DFT results

We ran HSE on As on Si's site next to Pt on Si's site in diamond cubic Si (space group Fd-3m) (in its lowest form at each charge) (remark: the spin is unsure; it may have changed its form) and found that its strain-induced shift in formation energy for the lowest-energy defect orientation, uniaxial stress along [110], -1% strain, q = -1, E_F = E_VBM is -200 meV.